Calculated properties

Ag substituting for Cu at the Σ5 (310)[001] symmetric tilt grain boundary in fcc Cu (one Ag atom per 0.20 nm² of boundary, pulled along its normal at 0 K with the lateral lattice held, 40-site bicrystal 3.6 Å across at its narrowest with boundaries 12 Å apart) was studied in r2SCAN (remark: not checked against measurements; too small to tell from the scatter between runs), where its change in the ideal tensile strength from the clean boundary's equals -6.2 %. A Zn atom (neighbours O at 1.89, 1.90 and 1.91 Å; nearest metal Ga at 3.16 Å; 2.19 Å from the defect) at an O vacancy (charge +2; the missing O was bonded to 2 In and 2 Zn; nearest metals Zn at 2.2 Å, Zn at 2.2 Å, Ga at 2.7 Å, In at 2.8 Å and In at 2.9 Å) in amorphous In-Ga-Zn oxide (In:Ga:Zn = 1:1:4) was studied in r²SCAN ΔSCF (remark: not checked against measurements; a learned potential made the glass; without the cell's charged background, about 0.2 eV higher per unit of positive charge), where its core-level Zn 2p binding-energy shift (relative to its element's mean in the defect-free film) equals 0.67 eV. Within TASK, V_O near the SiO₂/GaN(1-100) interface (at a depth of 5.4 Å in amorphous SiO₂ from interface 1, 2-fold coordinated by Si) (remark: one site in one model; the same calculation in HSE06 missed its lab check) is found to have a transition level above valence band of GaN (+2/0) of 0.55 eV. Within HSE06, Ca on Y's site next to a vacancy of O in cubic Y2O3 [Ia-3] (in its lowest form at each charge) (remark: not checked against measurements) is found to have a transition level above valence band (0/-1) of 4.62 eV, a pressure coefficient of the transition level's height above the valence band (0/-1) of 12 meV/GPa and a pressure coefficient of the transition level's depth below the conduction band (0/-1) of 17 meV/GPa. A Zn atom (bonded to 4 O; 3.77 Å from the defect) at interstitial H (charge +1; as a hydroxyl; nearest metals Zn at 2.3 Å, Zn at 2.4 Å, Ga at 2.5 Å, Zn at 2.8 Å and Zn at 3.0 Å) in amorphous Ga-Zn-O with Ga:Zn = 1:2 was studied in HSE06 on r²SCAN geometries (remark: such values missed their lab check; a learned potential made the glass), where its quadrupole coupling C_Q of ⁶⁷Zn equals 22.1 MHz. An O atom (bonded to 3 In and 1 Ga; 3.68 Å from the defect) at interstitial H (charge -1; as a hydroxyl; nearest metals In at 2.5 Å, In at 2.7 Å, In at 2.8 Å, Ga at 2.8 Å and Ga at 2.9 Å) in amorphous In-Ga-Zn oxide (In:Ga:Zn = 10:1:1) was studied in HSE06 on r²SCAN geometries (remark: such values missed their lab check; a learned potential made the glass; it may ionize in a larger cell; metals trap two of the electrons, and in HSE06 such forms are almost never as stable as charge +1), where its quadrupole coupling C_Q of ¹⁷O equals 3.32 MHz. the reaction Ru(cymene)(tmm)* → Ru(cyclo[C(C(CH3)2)CHCHC(CH3)CHCH])(tmm)* + H* on Ru(0001) precovered with 7.5 CO per nm² (1.59 nm² cell, cymene: p-cymene, tmm: trimethylenemethane) was studied in harmonic transition-state theory on r²SCAN+rVV10//rev-vdW-DF2 (remark: the same calculation in rev-vdW-DF2 missed its lab check on clean surfaces' barriers; the barrier may be far too high, as the path may not begin at the reactant's lowest pose; may be too fast, as any rise to the separated fragments isn't counted), where its log10 of the forward rate constant in s⁻¹ (200 °C) equals 5.6, its log10 of the forward rate constant in s⁻¹ (300 °C) equals 6.8 and its log10 of the forward rate constant in s⁻¹ (400 °C) equals 7.7. A surface Rh atom (bonded to 9 Rh, and to Co of the adsorbate; level with the adsorbate-free surface's top heavy atom; one of 3 alike) beside the adsorbed product of the step Co(C5H5)(CO)* → Co(C5H5)* + CO* (earlier: CoCp(CO)2 dissociates at its bond to CO) on pristine Rh(111) (coverage 1.01 × 10¹⁴ cm⁻²) was studied in r²SCAN+rVV10 (remark: may be in another magnetic state; the product may have lower forms), where its shortest bond length Rh-Rh equals 2.61 Å, its longest bond length Rh-Rh equals 2.76 Å and its bond length Rh-Co (to the adsorbate) equals 2.42 Å.